Computed values

r2SCAN meta-GGA predicts that In₄GaAs₄N in #87 has a mass density of 6.899 g/cm3, a mean nearest-neighbour distance of 2.448 Å, a cell length a of 8.551 Å, a lattice parameter c of 5.548 Å, a mean nearest-neighbour (NN) distance of nitrogen for a coordination number of 6 of 2.461 Å and a mean nearest-neighbour (NN) distance of arsenic for a coordination number of 6 of 2.814 Å.

r2SCAN meta-GGA predicts that Sr3Tl6As4P2 in P-1 has a mass density of 6.952 g/cm3, a mean nearest-neighbour distance of 2.819 Å, a cell length a of 7.494 Å, a lattice parameter b of 7.494 Å, a lattice parameter c of 9.426 Å and a mean nearest-neighbour (NN) distance of arsenic for a coordination number of 3 of 2.794 Å.

r2SCAN meta-GGA gives Ir8Ag5Rh in Amm2 a mass density of 16.91 g/cm3, a mean nearest-neighbour distance of 2.670 Å, a cell length a of 3.883 Å, a lattice parameter b of 3.885 Å, a lattice parameter c of 28.38 Å and a mean nearest-neighbour (NN) distance of rhodium for a coordination number of 12 of 2.816 Å.

r2SCAN meta-GGA predicts that Ca₂Zn₂AsPH₂ in #8 has a mass density of 3.835 g/cm3, a mean nearest-neighbour distance of 2.056 Å, a cell length a of 20.57 Å, a lattice parameter b of 4.060 Å, a lattice parameter c of 7.034 Å and a conventional unit cell angle β of 110.0 degrees.